Relaxed structures from a DFT study of Ti at the Σ9 (114)[1-10] symmetric tilt grain boundary in fcc Rh

They can include metastable forms and reference structures, such as a clean host or a free molecule. Learned potentials proposed many of the starting structures, and made any amorphous part.

A periodic cell (Rh215Ti), relaxed in r2SCAN with the first 32 atoms held:
216
Lattice="10.7498 0 0 5.3749 11.4019 0 0 0 24.5042" pbc="T T T"
Rh 3.359 2.843 0.064
Rh 6.047 2.843 0.064
Rh 8.734 2.843 0.064
Rh 11.422 2.843 0.064
Rh 6.047 10.683 0.658
Rh 8.734 10.683 0.658
Rh 11.422 10.683 0.658
Rh 14.109 10.683 0.658
Rh 3.359 6.33 1.08
Rh 6.047 6.33 1.08
Rh 8.734 6.33 1.08
Rh 11.422 6.33 1.08
Rh 2.016 1.375 1.727
Rh 4.703 1.375 1.727
Rh 7.39 1.375 1.727
Rh 10.078 1.375 1.727
Rh 3.359 7.076 22.777
Rh 6.047 7.076 22.777
Rh 8.734 7.076 22.777
Rh 11.422 7.076 22.777
Rh 2.016 0.629 23.424
Rh 4.703 0.629 23.424
Rh 7.39 0.629 23.424
Rh 10.078 0.629 23.424
Rh 4.703 4.982 23.847
Rh 7.39 4.982 23.847
Rh 10.078 4.982 23.847
Rh 12.766 4.982 23.847
Rh 4.703 8.544 24.44
Rh 7.39 8.544 24.44
Rh 10.078 8.544 24.44
Rh 12.766 8.544 24.44
Rh 2.014 4.119 2.225
Rh 4.702 4.121 2.225
Rh 7.39 4.122 2.217
Rh 10.077 4.121 2.226
Rh 6.046 8.623 2.24
Rh 8.733 8.623 2.24
Rh 11.421 8.623 2.24
Rh 14.108 8.623 2.241
Rh 6.047 11.059 3.196
Rh 8.734 11.059 3.196
Rh 11.42 11.062 3.196
Rh 14.111 11.062 3.196
Rh 4.702 6.62 3.373
Rh 7.39 6.621 3.371
Rh 10.079 6.62 3.372
Rh 12.765 6.619 3.374
Rh 3.36 2.263 3.848
Rh 6.048 2.268 3.841
Rh 8.733 2.268 3.841
Rh 11.422 2.263 3.848
Rh 4.704 9.165 4.445
Rh 7.39 9.163 4.45
Rh 10.076 9.165 4.444
Rh 12.765 9.165 4.446
Rh 6.047 4.722 4.645
Rh 8.732 4.723 4.645
Rh 3.358 4.722 4.653
Rh 11.421 4.722 4.653
Rh 2.016 0.374 5.33
Rh 4.713 0.373 5.312
Rh 7.391 0.375 5.327
Rh 10.068 0.373 5.312
Rh 6.046 7.223 5.622
Rh 8.736 7.223 5.622
Rh 11.423 7.226 5.626
Rh 14.107 7.226 5.626
Rh 2.015 2.844 6.135
Rh 4.704 2.846 6.131
Rh 7.391 2.848 6.132
Rh 10.077 2.847 6.13
Rh 6.05 9.879 6.634
Rh 8.731 9.879 6.634
Rh 11.42 9.877 6.632
Rh 14.11 9.877 6.632
Rh 4.711 5.335 6.911
Rh 7.39 5.319 6.919
Rh 10.07 5.334 6.911
Rh 12.765 5.317 6.926
Rh 0.675 0.973 7.604
Rh 3.358 0.973 7.603
Rh 6.046 0.974 7.6
Rh 8.737 0.974 7.6
Rh 4.706 7.939 7.813
Rh 7.391 7.916 7.804
Rh 10.075 7.939 7.813
Rh 12.766 7.932 7.814
Rh 3.355 3.423 8.406
Rh 6.042 3.43 8.405
Rh 8.738 3.43 8.405
Rh 11.425 3.423 8.407
Rh 7.391 10.502 8.893
Rh 10.075 10.483 8.885
Rh 12.765 10.489 8.888
Rh 15.456 10.483 8.884
Rh 3.361 6.036 9.05
Rh 6.045 6.032 9.051
Rh 8.735 6.032 9.051
Rh 11.419 6.036 9.05
Ti 2.016 1.583 10.039
Rh 4.628 1.573 10.041
Rh 7.391 1.574 10.042
Rh 10.155 1.573 10.042
Rh 6.049 8.476 10.017
Rh 8.734 8.476 10.017
Rh 11.42 8.477 10.019
Rh 14.113 8.477 10.019
Rh 4.696 4.313 10.522
Rh 7.39 4.306 10.516
Rh 10.085 4.313 10.522
Rh 12.766 4.304 10.502
Rh 6.044 10.767 11.179
Rh 8.736 10.767 11.18
Rh 11.419 10.762 11.185
Rh 14.111 10.762 11.185
Rh 3.36 6.404 11.591
Rh 6.05 6.407 11.585
Rh 8.73 6.406 11.585
Rh 11.42 6.404 11.591
Rh 3.354 2.876 12.205
Rh 6.045 2.87 12.201
Rh 8.734 2.87 12.201
Rh 11.425 2.876 12.205
Rh 4.694 8.522 12.337
Rh 7.39 8.543 12.323
Rh 10.085 8.521 12.337
Rh 12.764 8.543 12.324
Rh 2.015 0.719 12.891
Rh 4.701 0.728 12.909
Rh 7.39 0.728 12.903
Rh 10.079 0.728 12.908
Rh 4.71 5.091 13.347
Rh 7.39 5.085 13.343
Rh 10.071 5.091 13.347
Rh 12.765 5.067 13.33
Rh 6.045 10.037 13.965
Rh 8.734 10.037 13.964
Rh 11.42 10.035 13.973
Rh 14.109 10.035 13.973
Rh 2.016 2.777 14.499
Rh 4.707 2.785 14.504
Rh 7.39 2.784 14.498
Rh 10.074 2.785 14.504
Rh 6.048 7.287 14.492
Rh 8.734 7.287 14.493
Rh 11.423 7.284 14.489
Rh 14.109 7.284 14.489
Rh 4.703 0.344 15.449
Rh 7.39 0.345 15.447
Rh 10.078 0.344 15.449
Rh 2.015 0.339 15.463
Rh 3.357 4.782 15.631
Rh 6.048 4.785 15.635
Rh 8.733 4.784 15.634
Rh 11.424 4.782 15.631
Rh 4.704 9.141 16.096
Rh 7.391 9.139 16.088
Rh 10.079 9.141 16.096
Rh 12.766 9.14 16.093
Rh 3.358 2.238 16.7
Rh 6.047 2.238 16.7
Rh 8.734 2.238 16.7
Rh 11.422 2.237 16.7
Rh 4.701 6.68 16.906
Rh 7.389 6.681 16.908
Rh 10.078 6.68 16.906
Rh 12.764 6.681 16.902
Rh 6.044 11.025 17.581
Rh 8.735 11.025 17.581
Rh 11.421 11.026 17.579
Rh 14.108 11.026 17.579
Rh 2.016 4.18 17.882
Rh 4.703 4.179 17.883
Rh 7.391 4.179 17.885
Rh 10.078 4.179 17.883
Rh 6.047 8.553 18.378
Rh 8.734 8.553 18.378
Rh 11.422 8.554 18.379
Rh 14.109 8.554 18.379
Rh 2.015 1.524 18.882
Rh 4.703 1.524 18.883
Rh 7.39 1.526 18.879
Rh 10.076 1.524 18.883
Rh 3.36 6.082 19.179
Rh 6.046 6.082 19.18
Rh 8.735 6.082 19.18
Rh 11.421 6.082 19.179
Rh 7.391 10.427 19.853
Rh 10.078 10.427 19.853
Rh 12.766 10.428 19.854
Rh 15.453 10.427 19.853
Rh 3.359 3.465 20.063
Rh 6.045 3.465 20.064
Rh 8.735 3.465 20.064
Rh 11.421 3.465 20.063
Rh 4.702 7.969 20.66
Rh 7.389 7.969 20.661
Rh 10.077 7.969 20.66
Rh 12.764 7.969 20.66
Rh 0.671 0.92 21.133
Rh 3.358 0.92 21.133
Rh 6.046 0.919 21.133
Rh 8.734 0.919 21.133
Rh 4.702 5.361 21.308
Rh 7.39 5.361 21.309
Rh 10.078 5.361 21.308
Rh 12.765 5.362 21.308
Rh 2.015 2.924 22.265
Rh 4.702 2.924 22.266
Rh 7.389 2.923 22.266
Rh 10.077 2.924 22.266
Rh 6.046 9.822 22.28
Rh 8.733 9.822 22.281
Rh 11.421 9.822 22.282
Rh 14.108 9.822 22.282

A periodic cell (Rh215Ti), relaxed in r2SCAN with the first 32 atoms held:
216
Lattice="10.7498 0 0 5.3749 11.4019 0 0 0 24.5042" pbc="T T T"
Rh 3.359 2.843 0.064
Rh 6.047 2.843 0.064
Rh 8.734 2.843 0.064
Rh 11.422 2.843 0.064
Rh 6.047 10.683 0.658
Rh 8.734 10.683 0.658
Rh 11.422 10.683 0.658
Rh 14.109 10.683 0.658
Rh 3.359 6.33 1.08
Rh 6.047 6.33 1.08
Rh 8.734 6.33 1.08
Rh 11.422 6.33 1.08
Rh 2.016 1.375 1.727
Rh 4.703 1.375 1.727
Rh 7.39 1.375 1.727
Rh 10.078 1.375 1.727
Rh 3.359 7.076 22.777
Rh 6.047 7.076 22.777
Rh 8.734 7.076 22.777
Rh 11.422 7.076 22.777
Rh 2.016 0.629 23.424
Rh 4.703 0.629 23.424
Rh 7.39 0.629 23.424
Rh 10.078 0.629 23.424
Rh 4.703 4.982 23.847
Rh 7.39 4.982 23.847
Rh 10.078 4.982 23.847
Rh 12.766 4.982 23.847
Rh 4.703 8.544 24.44
Rh 7.39 8.544 24.44
Rh 10.078 8.544 24.44
Rh 12.766 8.544 24.44
Rh 2.014 4.121 2.223
Rh 4.703 4.119 2.224
Rh 7.388 4.119 2.224
Rh 10.076 4.122 2.222
Rh 6.046 8.624 2.248
Rh 8.732 8.624 2.24
Rh 11.42 8.623 2.239
Rh 14.109 8.624 2.24
Rh 6.047 11.063 3.199
Rh 8.735 11.062 3.2
Rh 11.422 11.061 3.2
Rh 14.109 11.062 3.2
Rh 4.703 6.619 3.373
Rh 7.391 6.619 3.374
Rh 10.079 6.62 3.373
Rh 12.764 6.62 3.374
Rh 3.36 2.262 3.844
Rh 6.047 2.262 3.846
Rh 8.734 2.262 3.843
Rh 11.422 2.265 3.841
Rh 4.7 9.166 4.445
Rh 7.392 9.166 4.445
Rh 10.079 9.163 4.443
Rh 12.764 9.163 4.443
Rh 3.36 4.72 4.644
Rh 6.046 4.721 4.648
Rh 8.732 4.72 4.644
Rh 11.421 4.723 4.647
Rh 2.015 0.377 5.334
Rh 4.703 0.371 5.336
Rh 7.391 0.371 5.336
Rh 10.079 0.377 5.334
Rh 6.047 7.221 5.626
Rh 8.735 7.223 5.625
Rh 11.421 7.225 5.634
Rh 14.108 7.222 5.625
Rh 2.014 2.845 6.12
Rh 4.703 2.842 6.128
Rh 7.39 2.842 6.128
Rh 10.079 2.845 6.121
Rh 6.047 9.87 6.63
Rh 8.725 9.866 6.615
Rh 11.422 9.875 6.636
Rh 14.118 9.866 6.615
Rh 4.704 5.317 6.919
Rh 7.389 5.317 6.92
Rh 10.075 5.319 6.914
Rh 12.768 5.319 6.914
Rh 0.673 0.974 7.618
Rh 3.362 0.972 7.613
Rh 6.048 0.964 7.615
Rh 8.733 0.972 7.613
Rh 4.7 7.932 7.812
Rh 7.393 7.932 7.812
Rh 10.086 7.938 7.821
Rh 12.758 7.938 7.821
Rh 3.355 3.445 8.385
Rh 6.047 3.421 8.413
Rh 8.739 3.445 8.386
Rh 11.422 3.433 8.397
Rh 7.398 10.473 8.882
Rh 10.086 10.489 8.913
Rh 12.758 10.489 8.912
Rh 15.445 10.473 8.882
Rh 3.358 6.031 9.045
Rh 8.735 6.032 9.045
Rh 11.421 6.004 9.039
Rh 6.047 6.03 9.05
Rh 2.018 1.566 10.035
Rh 10.076 1.565 10.035
Rh 6.047 8.471 10.014
Rh 8.745 8.47 10.015
Rh 11.422 8.504 10.042
Rh 14.099 8.47 10.015
Rh 4.7 1.571 10.054
Rh 7.394 1.571 10.054
Rh 4.703 4.31 10.518
Rh 7.391 4.31 10.519
Rh 10.078 4.309 10.519
Rh 12.766 4.309 10.519
Rh 8.738 10.745 11.184
Rh 14.106 10.744 11.185
Rh 6.047 10.757 11.178
Ti 11.421 10.795 11.201
Rh 3.36 6.4 11.575
Rh 6.047 6.407 11.587
Rh 8.733 6.4 11.575
Rh 11.421 6.408 11.584
Rh 6.046 2.849 12.193
Rh 3.36 2.864 12.197
Rh 8.732 2.864 12.198
Rh 11.421 2.864 12.194
Rh 4.703 8.535 12.326
Rh 7.389 8.536 12.326
Rh 10.077 8.534 12.328
Rh 12.765 8.533 12.328
Rh 2.01 0.725 12.9
Rh 4.681 0.714 12.895
Rh 7.411 0.714 12.895
Rh 10.082 0.725 12.9
Rh 4.703 5.083 13.336
Rh 7.391 5.083 13.336
Rh 10.078 5.085 13.338
Rh 12.766 5.086 13.338
Rh 6.046 10.034 13.969
Rh 8.737 10.037 13.967
Rh 14.105 10.037 13.967
Rh 11.421 10.051 13.952
Rh 2.018 2.788 14.493
Rh 4.709 2.795 14.501
Rh 7.384 2.794 14.501
Rh 10.076 2.788 14.494
Rh 6.048 7.29 14.477
Rh 8.734 7.283 14.506
Rh 11.423 7.302 14.474
Rh 14.111 7.284 14.508
Rh 2.016 0.347 15.444
Rh 4.707 0.349 15.447
Rh 7.387 0.349 15.447
Rh 10.077 0.347 15.444
Rh 3.359 4.787 15.63
Rh 6.047 4.8 15.636
Rh 8.735 4.787 15.63
Rh 11.422 4.788 15.628
Rh 4.704 9.143 16.091
Rh 7.392 9.143 16.091
Rh 10.077 9.14 16.092
Rh 12.767 9.14 16.093
Rh 3.36 2.24 16.694
Rh 6.047 2.24 16.698
Rh 8.734 2.24 16.695
Rh 11.421 2.24 16.696
Rh 4.702 6.683 16.906
Rh 7.389 6.683 16.907
Rh 10.078 6.683 16.907
Rh 12.763 6.683 16.907
Rh 6.046 11.029 17.574
Rh 8.734 11.027 17.575
Rh 11.421 11.026 17.581
Rh 14.108 11.026 17.575
Rh 2.015 4.181 17.88
Rh 4.702 4.181 17.881
Rh 7.392 4.181 17.881
Rh 10.079 4.181 17.88
Rh 6.047 8.558 18.379
Rh 8.733 8.556 18.379
Rh 11.421 8.556 18.378
Rh 14.11 8.556 18.379
Rh 2.015 1.526 18.878
Rh 4.702 1.526 18.88
Rh 7.39 1.526 18.88
Rh 10.077 1.526 18.878
Rh 3.359 6.083 19.18
Rh 6.047 6.083 19.178
Rh 8.734 6.083 19.18
Rh 11.422 6.083 19.179
Rh 7.391 10.43 19.851
Rh 10.078 10.429 19.853
Rh 12.766 10.429 19.852
Rh 15.453 10.43 19.85
Rh 3.358 3.466 20.062
Rh 6.046 3.467 20.062
Rh 8.734 3.465 20.062
Rh 11.421 3.466 20.061
Rh 4.701 7.971 20.659
Rh 7.39 7.971 20.659
Rh 10.077 7.97 20.66
Rh 12.764 7.97 20.66
Rh 0.671 0.921 21.132
Rh 3.358 0.921 21.131
Rh 6.046 0.921 21.131
Rh 8.734 0.921 21.131
Rh 4.702 5.362 21.308
Rh 7.391 5.362 21.307
Rh 10.077 5.362 21.309
Rh 12.765 5.362 21.308
Rh 2.015 2.924 22.265
Rh 4.702 2.924 22.265
Rh 7.39 2.924 22.265
Rh 10.078 2.924 22.265
Rh 6.046 9.822 22.28
Rh 8.733 9.824 22.278
Rh 11.42 9.823 22.282
Rh 14.108 9.824 22.279

A periodic cell (Rh215Ti), relaxed in r2SCAN with the first 32 atoms held:
216
Lattice="10.7498 0 0 5.3749 11.4019 0 0 0 24.5042" pbc="T T T"
Rh 3.359 2.843 0.064
Rh 6.047 2.843 0.064
Rh 8.734 2.843 0.064
Rh 11.422 2.843 0.064
Rh 6.047 10.683 0.658
Rh 8.734 10.683 0.658
Rh 11.422 10.683 0.658
Rh 14.109 10.683 0.658
Rh 3.359 6.33 1.08
Rh 6.047 6.33 1.08
Rh 8.734 6.33 1.08
Rh 11.422 6.33 1.08
Rh 2.016 1.375 1.727
Rh 4.703 1.375 1.727
Rh 7.39 1.375 1.727
Rh 10.078 1.375 1.727
Rh 3.359 7.076 22.777
Rh 6.047 7.076 22.777
Rh 8.734 7.076 22.777
Rh 11.422 7.076 22.777
Rh 2.016 0.629 23.424
Rh 4.703 0.629 23.424
Rh 7.39 0.629 23.424
Rh 10.078 0.629 23.424
Rh 4.703 4.982 23.847
Rh 7.39 4.982 23.847
Rh 10.078 4.982 23.847
Rh 12.766 4.982 23.847
Rh 4.703 8.544 24.44
Rh 7.39 8.544 24.44
Rh 10.078 8.544 24.44
Rh 12.766 8.544 24.44
Rh 2.014 4.125 2.221
Rh 4.703 4.123 2.22
Rh 7.389 4.121 2.225
Rh 10.076 4.123 2.22
Rh 6.045 8.626 2.24
Rh 8.734 8.626 2.24
Rh 11.423 8.625 2.239
Rh 14.106 8.625 2.239
Rh 6.047 11.064 3.2
Rh 8.735 11.064 3.199
Rh 11.424 11.062 3.203
Rh 14.107 11.062 3.203
Rh 4.701 6.621 3.372
Rh 7.391 6.622 3.372
Rh 10.08 6.621 3.372
Rh 12.765 6.619 3.379
Rh 3.358 2.266 3.839
Rh 6.047 2.266 3.848
Rh 8.734 2.265 3.848
Rh 11.423 2.266 3.839
Rh 4.712 9.159 4.428
Rh 7.39 9.165 4.444
Rh 10.068 9.159 4.428
Rh 12.765 9.165 4.45
Rh 3.361 4.724 4.649
Rh 6.049 4.728 4.649
Rh 8.731 4.728 4.649
Rh 11.418 4.724 4.649
Rh 2.016 0.379 5.334
Rh 4.708 0.383 5.334
Rh 7.391 0.377 5.342
Rh 10.073 0.384 5.334
Rh 6.046 7.227 5.629
Rh 8.736 7.227 5.629
Rh 11.423 7.227 5.629
Rh 14.108 7.227 5.629
Rh 2.015 2.846 6.122
Rh 7.39 2.849 6.131
Rh 4.695 2.869 6.105
Rh 10.085 2.869 6.105
Rh 6.043 9.883 6.626
Rh 8.738 9.883 6.626
Rh 11.431 9.885 6.636
Rh 14.099 9.885 6.636
Rh 4.703 5.327 6.926
Rh 7.39 5.321 6.928
Rh 10.078 5.327 6.926
Rh 12.765 5.306 6.918
Rh 0.667 0.974 7.601
Rh 3.366 0.974 7.601
Rh 6.059 0.965 7.63
Rh 8.724 0.965 7.629
Rh 4.696 7.945 7.809
Rh 7.391 7.947 7.811
Rh 10.085 7.945 7.809
Rh 12.766 7.945 7.816
Rh 3.364 3.427 8.403
Rh 6.049 3.435 8.41
Rh 8.732 3.435 8.41
Rh 11.417 3.426 8.403
Rh 7.39 10.479 8.883
Rh 10.089 10.477 8.884
Ti 12.766 10.488 8.913
Rh 15.442 10.478 8.884
Rh 3.355 6.034 9.05
Rh 11.425 6.034 9.05
Rh 6.043 6.047 9.054
Rh 8.737 6.047 9.053
Rh 2.017 1.566 10.021
Rh 4.708 1.575 10.019
Rh 7.391 1.556 10.023
Rh 10.075 1.575 10.019
Rh 6.049 8.479 10.015
Rh 8.733 8.479 10.015
Rh 11.411 8.476 10.002
Rh 14.121 8.475 10.001
Rh 4.705 4.325 10.524
Rh 7.391 4.348 10.535
Rh 10.076 4.325 10.524
Rh 12.765 4.318 10.52
Rh 11.421 10.749 11.182
Rh 14.109 10.748 11.183
Rh 6.044 10.768 11.181
Rh 8.737 10.768 11.181
Rh 3.354 6.406 11.598
Rh 6.043 6.419 11.596
Rh 8.737 6.419 11.596
Rh 11.426 6.406 11.597
Rh 3.359 2.86 12.187
Rh 6.05 2.855 12.183
Rh 8.729 2.855 12.183
Rh 11.42 2.86 12.187
Rh 4.696 8.549 12.319
Rh 10.084 8.549 12.319
Rh 7.39 8.556 12.318
Rh 12.764 8.556 12.306
Rh 2.015 0.724 12.909
Rh 4.702 0.73 12.91
Rh 7.39 0.713 12.908
Rh 10.077 0.73 12.91
Rh 4.703 5.074 13.335
Rh 7.39 5.071 13.331
Rh 10.077 5.074 13.335
Rh 12.765 5.075 13.347
Rh 6.045 10.03 13.974
Rh 8.735 10.03 13.974
Rh 11.422 10.025 13.978
Rh 14.107 10.025 13.978
Rh 2.015 2.778 14.492
Rh 4.703 2.781 14.493
Rh 7.39 2.779 14.491
Rh 10.078 2.781 14.494
Rh 6.049 7.281 14.48
Rh 8.733 7.281 14.48
Rh 11.422 7.282 14.478
Rh 14.11 7.282 14.478
Rh 2.015 0.339 15.448
Rh 4.704 0.34 15.448
Rh 7.39 0.339 15.449
Rh 10.077 0.34 15.448
Rh 3.358 4.782 15.628
Rh 6.046 4.778 15.627
Rh 8.735 4.778 15.627
Rh 11.423 4.782 15.628
Rh 4.705 9.136 16.093
Rh 7.391 9.135 16.094
Rh 10.077 9.136 16.093
Rh 12.766 9.134 16.103
Rh 3.36 2.237 16.695
Rh 6.047 2.237 16.696
Rh 8.733 2.236 16.696
Rh 11.421 2.237 16.695
Rh 4.703 6.677 16.903
Rh 7.389 6.677 16.902
Rh 10.076 6.677 16.903
Rh 12.764 6.677 16.906
Rh 6.046 11.024 17.578
Rh 8.733 11.023 17.578
Rh 11.42 11.024 17.579
Rh 14.109 11.024 17.579
Rh 2.016 4.177 17.88
Rh 4.704 4.178 17.879
Rh 7.391 4.178 17.879
Rh 10.078 4.178 17.879
Rh 6.047 8.552 18.378
Rh 8.734 8.552 18.378
Rh 11.421 8.552 18.378
Rh 14.109 8.552 18.378
Rh 2.015 1.523 18.878
Rh 4.702 1.523 18.879
Rh 7.39 1.523 18.879
Rh 10.078 1.523 18.879
Rh 3.36 6.08 19.177
Rh 6.047 6.08 19.177
Rh 8.734 6.08 19.177
Rh 11.421 6.08 19.177
Rh 7.391 10.426 19.853
Rh 10.078 10.426 19.854
Rh 12.766 10.426 19.853
Rh 15.453 10.426 19.854
Rh 3.359 3.465 20.061
Rh 6.046 3.464 20.061
Rh 8.734 3.463 20.061
Rh 11.421 3.464 20.061
Rh 4.701 7.968 20.66
Rh 7.389 7.969 20.661
Rh 10.077 7.968 20.66
Rh 12.764 7.968 20.661
Rh 0.671 0.92 21.131
Rh 3.359 0.92 21.131
Rh 6.046 0.919 21.131
Rh 8.733 0.919 21.131
Rh 4.703 5.361 21.307
Rh 7.39 5.361 21.307
Rh 10.077 5.361 21.307
Rh 12.765 5.361 21.307
Rh 2.015 2.923 22.265
Rh 4.702 2.923 22.265
Rh 7.39 2.923 22.265
Rh 10.077 2.923 22.265
Rh 6.045 9.823 22.28
Rh 8.734 9.823 22.281
Rh 11.42 9.822 22.281
Rh 14.108 9.823 22.281

A periodic cell (Rh215Ti), relaxed in r2SCAN with the first 32 atoms held:
216
Lattice="10.7498 0 0 5.3749 11.4019 0 0 0 24.5042" pbc="T T T"
Rh 3.359 2.843 0.064
Rh 6.047 2.843 0.064
Rh 8.734 2.843 0.064
Rh 11.422 2.843 0.064
Rh 6.047 10.683 0.658
Rh 8.734 10.683 0.658
Rh 11.422 10.683 0.658
Rh 14.109 10.683 0.658
Rh 3.359 6.33 1.08
Rh 6.047 6.33 1.08
Rh 8.734 6.33 1.08
Rh 11.422 6.33 1.08
Rh 2.016 1.375 1.727
Rh 4.703 1.375 1.727
Rh 7.39 1.375 1.727
Rh 10.078 1.375 1.727
Rh 3.359 7.076 22.777
Rh 6.047 7.076 22.777
Rh 8.734 7.076 22.777
Rh 11.422 7.076 22.777
Rh 2.016 0.629 23.424
Rh 4.703 0.629 23.424
Rh 7.39 0.629 23.424
Rh 10.078 0.629 23.424
Rh 4.703 4.982 23.847
Rh 7.39 4.982 23.847
Rh 10.078 4.982 23.847
Rh 12.766 4.982 23.847
Rh 4.703 8.544 24.44
Rh 7.39 8.544 24.44
Rh 10.078 8.544 24.44
Rh 12.766 8.544 24.44
Rh 2.014 4.122 2.225
Rh 4.701 4.125 2.231
Rh 7.39 4.125 2.232
Rh 10.077 4.122 2.226
Rh 6.046 8.625 2.238
Rh 8.734 8.626 2.239
Rh 11.421 8.626 2.239
Rh 14.107 8.626 2.239
Rh 6.047 11.064 3.197
Rh 8.734 11.065 3.198
Rh 11.422 11.065 3.197
Rh 14.109 11.065 3.197
Rh 4.703 6.625 3.374
Rh 7.39 6.625 3.374
Rh 10.078 6.624 3.373
Rh 12.765 6.624 3.373
Rh 3.359 2.271 3.846
Rh 6.047 2.272 3.849
Rh 8.734 2.271 3.845
Rh 11.421 2.27 3.846
Rh 4.703 9.168 4.439
Rh 7.39 9.168 4.439
Rh 10.077 9.169 4.442
Rh 12.766 9.169 4.442
Rh 11.421 4.728 4.649
Rh 3.359 4.731 4.656
Rh 6.046 4.732 4.658
Rh 8.733 4.731 4.656
Rh 2.015 0.386 5.325
Rh 4.703 0.386 5.326
Rh 7.391 0.386 5.325
Rh 10.079 0.386 5.325
Rh 6.047 7.231 5.628
Rh 8.733 7.23 5.626
Rh 11.422 7.225 5.626
Rh 14.11 7.23 5.627
Rh 2.014 2.855 6.134
Rh 4.703 2.861 6.13
Rh 7.391 2.861 6.13
Rh 10.079 2.855 6.134
Rh 6.047 9.883 6.62
Rh 8.732 9.886 6.62
Rh 11.421 9.887 6.62
Rh 14.11 9.886 6.62
Rh 4.702 5.334 6.936
Rh 7.39 5.334 6.936
Rh 10.07 5.32 6.92
Rh 12.772 5.321 6.92
Rh 0.672 0.988 7.599
Rh 3.359 0.988 7.599
Rh 6.047 0.991 7.594
Rh 8.735 0.988 7.599
Rh 4.701 7.944 7.81
Rh 7.393 7.944 7.81
Rh 10.082 7.945 7.805
Rh 12.762 7.945 7.805
Rh 6.047 3.448 8.418
Rh 3.355 3.454 8.41
Rh 8.739 3.454 8.41
Rh 11.422 3.454 8.438
Rh 7.389 10.488 8.87
Rh 10.075 10.505 8.866
Rh 12.768 10.505 8.866
Rh 15.453 10.488 8.869
Rh 3.352 6.058 9.07
Rh 6.046 6.052 9.068
Rh 8.741 6.058 9.07
Rh 11.421 6.072 9.06
Rh 2.012 1.59 10.016
Rh 4.704 1.595 10.018
Rh 7.392 1.595 10.017
Rh 10.083 1.591 10.015
Rh 6.048 8.493 10.008
Rh 8.742 8.495 10.009
Rh 11.422 8.471 10.001
Rh 14.103 8.495 10.008
Rh 4.7 4.338 10.543
Rh 7.394 4.339 10.543
Rh 10.072 4.362 10.567
Rh 12.772 4.362 10.568
Rh 8.735 10.811 11.145
Rh 14.108 10.811 11.146
Rh 6.047 10.787 11.165
Rh 11.422 10.789 11.158
Rh 3.376 6.449 11.618
Rh 6.047 6.441 11.609
Rh 8.717 6.448 11.618
Ti 11.421 6.425 11.628
Rh 3.359 2.837 12.187
Rh 6.046 2.846 12.185
Rh 8.734 2.837 12.187
Rh 11.421 2.834 12.176
Rh 4.696 8.588 12.304
Rh 7.397 8.588 12.303
Rh 10.087 8.577 12.292
Rh 12.756 8.577 12.292
Rh 2.017 0.699 12.919
Rh 4.706 0.702 12.922
Rh 7.387 0.702 12.922
Rh 10.075 0.699 12.919
Rh 4.704 5.057 13.331
Rh 7.39 5.057 13.331
Rh 10.069 5.056 13.301
Rh 12.774 5.055 13.301
Rh 6.046 10.013 13.992
Rh 8.733 10.015 13.998
Rh 11.421 10.009 13.986
Rh 14.11 10.015 13.998
Rh 11.422 7.257 14.432
Rh 2.007 2.759 14.489
Rh 4.702 2.765 14.493
Rh 7.392 2.765 14.493
Rh 10.086 2.76 14.489
Rh 6.048 7.269 14.461
Rh 8.729 7.272 14.464
Rh 14.116 7.271 14.464
Rh 2.017 0.323 15.459
Rh 4.705 0.33 15.456
Rh 7.389 0.33 15.456
Rh 10.077 0.323 15.459
Rh 3.361 4.768 15.63
Rh 6.047 4.773 15.624
Rh 8.733 4.769 15.63
Rh 11.422 4.775 15.603
Rh 4.702 9.124 16.102
Rh 7.393 9.125 16.102
Rh 10.08 9.121 16.096
Rh 12.765 9.121 16.096
Rh 3.357 2.228 16.697
Rh 6.047 2.23 16.697
Rh 8.736 2.228 16.697
Rh 11.422 2.228 16.693
Rh 4.701 6.67 16.899
Rh 7.391 6.67 16.899
Rh 10.077 6.665 16.895
Rh 12.764 6.665 16.895
Rh 6.046 11.014 17.588
Rh 8.735 11.015 17.586
Rh 11.421 11.013 17.584
Rh 14.107 11.015 17.586
Rh 2.013 4.171 17.873
Rh 4.702 4.171 17.876
Rh 7.392 4.171 17.876
Rh 10.081 4.171 17.873
Rh 6.047 8.543 18.38
Rh 8.735 8.543 18.381
Rh 11.421 8.542 18.378
Rh 14.108 8.543 18.381
Rh 2.015 1.517 18.88
Rh 4.702 1.516 18.88
Rh 7.39 1.516 18.88
Rh 10.077 1.517 18.88
Rh 3.359 6.072 19.175
Rh 6.047 6.073 19.175
Rh 8.735 6.072 19.175
Rh 11.422 6.072 19.174
Rh 7.391 10.42 19.858
Rh 10.079 10.42 19.857
Rh 12.766 10.42 19.857
Rh 15.453 10.42 19.858
Rh 3.359 3.46 20.06
Rh 6.046 3.462 20.055
Rh 8.734 3.46 20.06
Rh 11.421 3.46 20.059
Rh 4.702 7.962 20.661
Rh 7.39 7.962 20.661
Rh 10.077 7.963 20.661
Rh 12.764 7.963 20.661
Rh 0.671 0.917 21.131
Rh 3.359 0.916 21.133
Rh 6.046 0.918 21.13
Rh 8.734 0.916 21.133
Rh 4.702 5.359 21.306
Rh 7.391 5.359 21.306
Rh 10.078 5.358 21.306
Rh 12.765 5.358 21.306
Rh 2.015 2.922 22.264
Rh 4.703 2.922 22.264
Rh 7.389 2.922 22.264
Rh 10.077 2.921 22.265
Rh 6.045 9.82 22.282
Rh 8.733 9.82 22.284
Rh 11.421 9.821 22.281
Rh 14.108 9.82 22.284
